compound & functional & remark & thermochemical onset at 0 K [eV] \\
\hline
electron-impact cracking of RuF(CO) gas to RuF⁺ + CO + 2e⁻ & B2GP-PLYP-D3(BJ)//ωB97X-D3(BJ) & not checked against measurements & 10.32 \\
the gas-phase ion-pair formation e⁻ + HfCl2 → HfCl⁺ + Cl⁻ + e⁻ & ωB97M-V//ωB97X-D3(BJ) & not checked against measurements; spin-contaminated & 8.66 \\
the gas-phase dissociative electron attachment e⁻ + CF2Cl2 → CF2Cl + Cl⁻ & B2GP-PLYP-D3(BJ)//ωB97X-D3(BJ) & not checked against measurements & -0.18 \\
gas-phase dissociative electron attachment e⁻ + SiMe3(OH) → SiMe2(OH)⁻ + CH3 & B2GP-PLYP-D3(BJ)//ωB97X-D3(BJ) & not checked against measurements & 3.04 \\